Simulation summary

Mobile holes (h⁺) in scandium silver germanide ScAgGe (space group No. 189) was studied in HSE06 + spin-orbit coupling, where its Seebeck coefficient at 300 K (doping 1e+18 per cm³) equals -22 μV/K, its Seebeck coefficient at 300 K (doping 1e+19 per cm³) equals -21 μV/K, its Seebeck coefficient at 300 K (doping 1e+20 per cm³) equals -16 μV/K and its Seebeck coefficient at 300 K (doping 1e+21 per cm³) equals 28 μV/K.
Within HSE06 + spin-orbit coupling, holes in Ca4TiN4 (space group P-1) is found to have a Seebeck coefficient at 300 K (doping 1e+18 per cm³) of 611 μV/K, a Seebeck coefficient at 300 K (doping 1e+19 per cm³) of 414 μV/K, a Seebeck coefficient at 300 K (doping 1e+20 per cm³) of 222 μV/K and a Seebeck coefficient at 300 K (doping 1e+21 per cm³) of 80 μV/K.